formula & system & functional & remark & minimum internuclear distance at a collision energy of 1 eV [Å] & minimum internuclear distance at a collision energy of 3 eV [Å] & minimum internuclear distance at a collision energy of 10 eV [Å] & minimum internuclear distance at a collision energy of 30 eV [Å] & minimum internuclear distance at a collision energy of 100 eV [Å] & minimum internuclear distance at a collision energy of 300 eV [Å] \\
\hline
isolated H⁰–Cd⁰ atom pair & energies in the center-of-mass system, collision at zero impact parameter, lowest state found & scalar-relativistic Hartree-Fock & not checked against measurements & 1.335 & 1.194 & 0.972 & 0.741 & 0.517 & 0.3505 \\